crystal  case  method  remark  result
a free-standing (110) film of 6 cation layers cut from rutile (P42/mnm) TiO2  2×1 cell, bare, doped with 1 Hf for Ti per 38 Å² cell, dopants in the outermost cation layer  PBEsol on r2SCAN+rVV10 geometries  not checked against measurements  solution energy (taking up monoclinic HfO2 and giving off rutile TiO2) 0.656 eV per Hf; doping-induced shift of the dopant-side vacuum level relative to the far-side vacuum level 0.20 eV
a free-standing (-111) film of 6 cation layers cut from monoclinic (P21/c) ZrO2  bare, doped with 1 Hf for Zr per 44 Å² cell, dopants in the second cation layer  r2SCAN on r2SCAN+rVV10 geometries  not checked against measurements  solution energy (taking up monoclinic HfO2 and giving off monoclinic ZrO2) 0.003 eV per Hf; doping-induced shift of the dopant-side vacuum level relative to the far-side vacuum level 0.02 eV